First-principles data

* MnCr₂TiS₆ (P-31m): r²SCAN+rVV10 maximum local magnetic moment 4.20 μ_B, Js 0.00 T, min(E_non-FM) − EFM -51 meV per magnetic atom